Compound; Symmetry; Case; Method; Minimum La–Si interatomic distance in charge state +5 [Å]; La displacement from the ideal lattice site, charge state +5 [Å]; Minimum La–Si interatomic distance in charge state +3 [Å]; La displacement from the ideal lattice site, charge state +3 [Å]; Minimum La–Si interatomic distance in charge state +2 [Å]; La displacement from the ideal lattice site, charge state +2 [Å]
4H-SiC; P63mc; La on C's site, on the 2b site with 4 Si neighbours at a mean 1.88 Å; HSE06; 2.57; 0.48; 2.48; 0.92; 2.60; 0.67